DFT results

r2SCAN with HSE06 band edges predicts that Te on As's site in IrAs3 [Im-3] (in the growth that favours it most) (remark: further charges may be stable) has a formation energy with Fermi level in mid gap of 1.05 eV.

r2SCAN with HSE06 band edges gives N_S in stannite InZn2CuS4 (growth conditions giving the lowest defect formation energy) (remark: further charges may be stable) a formation energy with Fermi level in mid gap of 2.41 eV.